compound & case & theory & remark & desorption energy of the etch product [eV] \\
\hline
amorphous AlF3 & reaction Al(C2H5)3* → Al vacancy + Al(C2H5)3(g) at a top Al atom (originally bonded to 5 F), 1.39 nm² cell & ωB97M-V//r2SCAN+rVV10 & not checked against measurements; a state may be metastable; one site of one small amorphous model & 2.15 \\